DFT results

HoCrP2 (space group P4/nmm) by DFT (PBE) → volume 17 Å³ per atom
TaMoS2Se2 (space group P3m1) by DFT-LDA (remark: doubtful: it includes the strain energy of another functional's geometry) → enthalpy of formation -1.0 eV per atom
B5N2P2As (space group Cm, #8) by MACE-MPA-0 (machine-learned potential) → volume 10 Å³ per atom
ZrGeO4 (space group P4/nbm, #125) by DFT (r2SCAN) (remark: doubtful) → hole conductivity effective mass (directional harmonic mean) 2.144 mₑ